## Ti3Nb2Al2C3 [R-3m], neutral C interstitial, 40-atom cell, from the pure elements
r²SCAN+D3(BJ) results
ΔE_f: 1.18 eV

## MnGaSn [#139]
PBEsol+DMFT results
largest lasting magnetic moment of any d shell in the paramagnetic regime: 2.329 Bohr magnetons
maximum instantaneous local moment of a d shell: 2.838 Bohr magnetons